formula & symmetry & case & theory & electron affinity (EA) [eV] \\
\hline
TlTaS3 & Pnma & (101) surface, ending in Tl (out of TlS2) over S, Tl, 2 S (out of TlS2) and Ta, from the bulk band edges & HSE06 & 3.72 \\
CdZn$_{3}$Te$_{4}$(210) slab & No. 215 & half a layer of CdZn termination above Te, from the bulk band edges & r²SCAN+rVV10 & 3.85 \\
Ba$_{2}$Sr$_{2}$Bi$_{2}$O(100) slab & No. 139 & Ba$_{2}$Sr$_{2}$Bi$_{2}$O termination above Ba$_{2}$Sr$_{2}$Bi$_{2}$O, from the bulk band edges & r²SCAN+rVV10 & 2.52 \\
CsSrF3 & Pm-3m & (100) surface, ending in half a plane of CsF over SrF2, from the bulk band edges & HSE06 & -0.18 \\
distrontium copper trioxide (Sr$_{2}$CuO$_{3}$) & No. 71 & (001)-oriented surface, O termination above Sr, from the bulk band edges & r2SCAN & 1.49 \\
GaAlF6 & R-3 & (10-14) surface, ending in 2 F over GaAlF2, from the bulk band edges & r2SCAN & 5.28 \\
Ba$_{4}$TeSe$_{2}$S(013) slab & No. 74 & half a layer of Ba termination above Te$_{2}$SeS, from the bulk band edges & HSE06 & 1.72 \\
scandium sesquitelluride (Sc$_{2}$Te$_{3}$) & No. 11 & (001)-oriented surface, Te termination above Sc, from the bulk band edges & r²SCAN+rVV10 & 5.80 \\
Mg$_{4}$ZnSe$_{5}$(01$\bar{1}$20) slab & No. 160 & Mg$_{4}$ZnSe$_{5}$ termination above Mg$_{4}$ZnSe$_{5}$, from the bulk band edges & r²SCAN+rVV10 & 3.72 \\
BiCrO$_{4}$F(20$\bar{1}$) slab & No. 12 & O termination above Bi, from the bulk band edges & HSE06 & 4.36 \\
lanthanum oxysulphate (La$_{2}$O$_{2}$(SO$_{4}$)) & No. 15 & (310)-oriented surface, O termination above 4 O, from the bulk band edges & r2SCAN & 1.42 \\
FeAl3 & P42/mnm & (111) surface, ending in half a plane of Al over Al, from the bulk band edges & r2SCAN & 4.15 \\
monoclinic Al2S2Se2Zn & C2, No. 5 & (001) facet, terminated by a half-occupied layer of AlSe2 over ZnAlS2, from the bulk band edges & r2SCAN & 3.94 \\
tribarium phosphate (Ba$_{3}$(PO$_{4}$)$_{2}$) & No. 166 & (01$\bar{1}$5)-oriented surface, 3 O termination above O, from the bulk band edges & r2SCAN & 0.48 \\
Mg$_{2}$Cd$_{2}$Te$_{3}$Se(11$\bar{1}$) slab & No. 5 & MgCdTeSe termination above CdTe, from the bulk band edges & r²SCAN+rVV10 & 3.97 \\
sodium lithium carbonate (NaLiCO$_{3}$) & No. 1 & (010)-oriented surface, Na termination above O, from the bulk band edges & HSE06 & -0.78 \\